Computed values

CCO* → C2* + O* on Ir(100) by harmonic transition-state theory on rev-vdW-DF2 (remark: this method missed its lab check on barriers) => log10 of the forward rate constant in s⁻¹ at 200 °C -14.0, log10 of the forward rate constant in s⁻¹ at 300 °C -9.5, log10 of the forward rate constant in s⁻¹ at 400 °C -6.3, lg(k_rev/s⁻¹) at 300 °C, site-normalised, unit coverages -0.3
elementary step CH3CH2OH* → CH3CHOH* + H* on EtCp-covered Mo(110) (2.3 EtCp nm⁻²), lateral cell area: 1.75 nm² by harmonic transition-state theory on rev-vdW-DF2 (remark: this method missed its lab check on clean surfaces' barriers) => log10 of the forward rate constant in s⁻¹ at 200 °C 3.5, log10 of the forward rate constant in s⁻¹ at 300 °C 4.9, log10 of the forward rate constant in s⁻¹ at 400 °C 5.8, lg(k_rev/s⁻¹) at 300 °C, site-normalised, unit coverages 0.3, log10 of the reactive sticking coefficient at 300 °C, neglecting site blocking by the layer -7.2
c-[C(O)CCH2CHCHCCHCH]* + O* → c-[C(O)CCHCHCHCCHCH]* + OH* on Rh(100) by harmonic transition-state theory on optB88-vdW//rev-vdW-DF2 (remark: the same calculation in rev-vdW-DF2 missed its lab check on barriers) => log10 of the forward rate coefficient in s⁻¹ per surface site at 200 °C, for unit coverages of the reactants 3.6, log10 of the forward rate coefficient in s⁻¹ per surface site at 300 °C, for unit coverages of the reactants 5.3, log10 of the forward rate coefficient in s⁻¹ per surface site at 400 °C, for unit coverages of the reactants 6.4, lg(k_rev/s⁻¹) at 300 °C, site-normalised, unit coverages 4.4
*CH3CH2I → *C2H5 + *I on Ru(0001) predosed with oxygen to 9.8 atoms nm⁻², lateral cell area: 1.02 nm² by harmonic transition-state theory on optB88-vdW//rev-vdW-DF2 (remark: the same calculation in rev-vdW-DF2 missed its lab check on clean surfaces' barriers; a structure isn't fully relaxed) => log10 of the forward rate constant in s⁻¹ at 200 °C 6.7, log10 of the forward rate constant in s⁻¹ at 300 °C 7.9, log10 of the forward rate constant in s⁻¹ at 400 °C 8.8
the reaction Cu(dmap)2* → Cu(dmap)* + dmap* on Al-terminated θ-CuAl2(001) precovered with 2.7 CH3CH(CH2)CH3 per nm², 1.83 nm² cell, dmap: 1-dimethylamino-2-propoxide by harmonic transition-state theory on RPBE//rev-vdW-DF2 (remark: the surface itself rearranges; the layer rearranges into a higher form than its reference, and a lower one may exist; the search may have missed a lower arrangement of the layer; may be too fast, as any rise to the separated fragments isn't counted) => log10 of the forward rate constant in s⁻¹ at 200 °C 12.3, log10 of the forward rate constant in s⁻¹ at 300 °C 12.3, log10 of the forward rate constant in s⁻¹ at 400 °C 12.3
the reaction RuO3(OH)* → RuO3* + OH* on Al/Ru-terminated RuAl(110) by harmonic transition-state theory on optB88-vdW//rev-vdW-DF2 (remark: the same calculation in rev-vdW-DF2 missed its lab check on barriers; further bonds break past the saddle) => log10 of the forward rate constant in s⁻¹ at 200 °C 11.9, log10 of the forward rate constant in s⁻¹ at 300 °C 12.1, log10 of the forward rate constant in s⁻¹ at 400 °C 12.2, lg(k_rev/s⁻¹) at 300 °C, site-normalised, unit coverages 10.6